Simulation summary

According to DFT-PBEsol, Rh8Co (I4/mmm) (remark: not the ground state) has a mean density of states in a window of roughly ±0.2 eV centred on EF of 1.407 states/eV per atom, an electron spin polarization in an energy window around EF of 8.28 % and a largest atomic spin magnetic moment of 1.185 Bohr magnetons.
At the r²SCAN+D3(BJ) level, the (001) surface of PtPd2Cu (Cmcm) (7.6 Å film) (remark: doubtful) shows a mean density of states in a window of roughly ±0.2 eV centred on EF of 1.369 states/eV per atom.